First-principles data

Compound & Space group & Case & Functional & Remark & Work function Φ [eV] \\
\hline
CaY2Ru & P4/mmm & (110)-oriented surface, 12.0 Å thin film & r2SCAN & - & 3.1 \\
Ta2Nb2CrN5 & I4mm & (110) surface, 4.3 Å film & r²SCAN+rVV10 & not the ground state & 3.1 \\
Ta2Mn & I4/mmm & (001)-oriented surface, 4.8 Å thin film & MS-B86bl & - & 3.8 \\
TaRu3Al2 & P4/mmm & (110)-oriented surface, 6.5 Å thin film & r²SCAN+SOC & - & 4.8 \\
BaGa & I4/mmm & (100)-oriented surface, 14.6 Å thin film & PBEsol & - & 3.2 \\
Ti8Nb & I4/mmm & (110) surface, 18.4 Å film & r2SCAN & - & 4.2 \\
MgNi4Ga3 & R-3m & (10-10)-oriented surface, 5.9 Å thin film & HISS & - & 4.1 \\
InTeS2 & R-3m & (10-10)-oriented surface, 5.4 Å thin film & optB86b-vdW & - & 5.2 \\
CoAl2Si2 & C2/m & (010)-oriented surface, 5.5 Å thin film & vdW-DF3-opt1 & - & 4.9 \\
TaPt2 & Pnma & (001) surface, 12.8 Å film & HSE06 & - & 4.1 \\
W5Mo & C2/m & (110)-oriented surface, 6.0 Å thin film & r²SCAN+SOC & - & 4.2 \\
HfPtPd2 & - & (100)-oriented film, t_film ≈ 10 Å, surface ∥ parent {110}_tet, Cu replacing the outermost Pd & HSE06 & doubtful: this k-mesh is coarse for a metal & 4.1 \\
CaIr2B2 & Fddd & (010)-oriented surface, 9.2 Å thin film & PBEsol & - & 4.5 \\
Zr2NbTe6 & C2/m & sheet, 2 layers & r2SCAN & - & 4.8 \\
211 MAX phase Ta2AlC & - & (11-20)-oriented surface, 4.6 Å thin film & r2SCAN & - & 3.9 \\
ZnAl & P4/mmm & (110)-oriented surface, 11.9 Å thin film & SOGGA & - & 4.5 \\